DFT results

TiZnCu2S2Se2 [Fmm2, No. 42]; PET-OMat-S (machine-learned potential); bulk elastic modulus: 70 GPa
PdPtNi2 [P4/mmm, No. 123]; HSE06; bulk elastic modulus: 174 GPa
PtTiHfS6 [P3m1, No. 156]; rVV10; bulk elastic modulus: 44 GPa
Ag2RbFrTe2 [P-3m1, No. 164]; PBEsol; bulk elastic modulus: 27 GPa
HgZnAg8Sr2 [P-6m2, No. 187]; HSE06; bulk elastic modulus: 58 GPa
Cu3Se2 [R32, No. 155]; PBEsol; bulk elastic modulus: 85 GPa
RhV2Si2 [P4/mbm, No. 127]; PET-OMat-S (machine-learned potential); bulk elastic modulus: 173 GPa
Cu2RuTi [P4/mmm, No. 123]; MACE-MPA-0 (machine-learned potential); bulk elastic modulus: 192 GPa